Calculated properties

Within LDA, alumotantite (aluminium tantalate) (+1% biaxial strain in the (001) plane, other dimensions held) is found to have an electron band mass of 0.87 m_0.
GaLuO3 [#194] was studied in r²SCAN, where its electron band mass equals 0.34 m_0.